First-principles data

HCHO on Si(100)(2×1) with a single OH and a single H on each dimer, the OH groups aligned on one side of the row, molecular adsorbate, areal density 0.85 nm⁻² / r²SCAN+rVV10 (remark: at best metastable, as a reacted form is lower in r2SCAN+rVV10) / net Bader charge of the adsorbate: 0.00 e / adsorbate-induced shift of the vacuum level: 0.21 eV
SiMe3Cl adsorbed on bare TiN(100), coverage 0.86 per nm², intact / r²SCAN+rVV10 (remark: at best metastable, as a reacted form is lower in r2SCAN+rVV10) / net Bader charge of the adsorbate: -0.05 e / adsorption-induced work function change: -0.61 eV
TiCl4 adsorbed on bare Al(111), coverage 0.91 per nm², intact / r²SCAN+rVV10 (remark: some Bader basins are ill defined) / net Bader charge of the adsorbate: -1.38 e
TiCl4 adsorbed on bare amorphous InGaZnO4, coverage 0.86 per nm², intact / r²SCAN+rVV10 (remark: one small patch, and a learned potential made the glass) / net Bader charge of the adsorbate: -0.10 e / adsorbate-induced shift of the vacuum level: 0.22 eV
atomic O adsorbed on Si-terminated tetragonal MoSi2(112) / rev-vdW-DF2 / net Bader charge of the adsorbate: -1.56 e / change in work function due to adsorption of one adsorbate per 1.24 nm²: -0.01 eV / upper end of the adsorbate's harmonic vibrational spectrum: 526 cm^-1
SiH2I2 adsorbed on Si-terminated MnP-type RhSi(011) (axes b < a < c) precovered with 1.9 acac per nm², 1.58 nm² cell, acac: acetylacetonate / rev-vdW-DF2 (remark: an adsorbed state may be short-lived; it may split as it lands) / net Bader charge of the adsorbate: 0.00 e / work function change upon adsorption, ΔΦ: 0.30 eV / upper end of the adsorbate's harmonic vibrational spectrum: 2201 cm^-1
Si2Cl6 adsorbed on bare MgO(100), coverage 0.71 per nm², intact / r²SCAN+rVV10 (remark: a bond of the surface opens) / net Bader charge of the adsorbate: -0.15 e / adsorbate-induced shift of the vacuum level: 1.11 eV
CHCHCCH(ads) on Ir(211) / rev-vdW-DF2 / net Bader charge of the adsorbate: -0.53 e / change in work function due to adsorption of one adsorbate per 1.09 nm²: -0.51 eV / upper end of the adsorbate's harmonic vibrational spectrum: 3009 cm^-1
1,2,4-triazole adsorbed on bare W(110), molecular adsorbate, areal density 0.88 nm⁻² / r²SCAN+rVV10 / net Bader charge of the adsorbate: -1.19 e / adsorption-induced work function change: -0.71 eV
OH on clean Cu(100), molecular adsorbate, areal density 0.99 nm⁻² / r²SCAN+rVV10 / net Bader charge of the adsorbate: -0.63 e / adsorption-induced work function change: -0.39 eV / absolute Hirshfeld spin moment of the adsorbate: 0.00 μ_B
H2O adsorbed on the Rh(111) surface precovered with 9.9 × 10^14 CO/cm², slab cell with a surface area of 1.01 nm² / rev-vdW-DF2 / net Bader charge of the adsorbate: 0.12 e / work function change upon adsorption, ΔΦ: -0.32 eV / upper end of the adsorbate's harmonic vibrational spectrum: 3557 cm^-1
BH(ads) on Mo(110) / rev-vdW-DF2 / net Bader charge of the adsorbate: -0.70 e / change in work function due to adsorption of one adsorbate per 1.12 nm²: 0.05 eV / upper end of the adsorbate's harmonic vibrational spectrum: 2164 cm^-1
Ru(cyclo[CCHCHCHCH])(CH3)(CO)2/Ru(0001) / rev-vdW-DF2 / net Bader charge of the adsorbate: -1.00 e / change in work function due to adsorption of one adsorbate per 1.59 nm²: -0.29 eV / upper end of the adsorbate's harmonic vibrational spectrum: 3100 cm^-1
HBr adsorbed on amorphous SiO2 with 4.1 OH per nm², coverage 0.69 per nm², intact / r²SCAN+rVV10 (remark: one small patch, and a learned potential made the glass; the surface is metastable, as it has a lower form) / net Bader charge of the adsorbate: -0.03 e / adsorbate-induced shift of the vacuum level: 0.26 eV
clean NiO(100) with adsorbed NH3, molecular adsorbate, areal density 0.73 nm⁻² / r²SCAN+rVV10 (remark: no Hubbard U) / net Bader charge of the adsorbate: 0.11 e / adsorbate-induced shift of the vacuum level: -0.60 eV / absolute Hirshfeld spin moment of the adsorbate: 0.04 μ_B
Co(tmeda) adsorbed on Co(0001), tmeda: tetramethylethylenediamine / rev-vdW-DF2 / net Bader charge of the adsorbate: 0.39 e / change in work function due to adsorption of one adsorbate per 0.85 nm²: -2.36 eV / upper end of the adsorbate's harmonic vibrational spectrum: 3023 cm^-1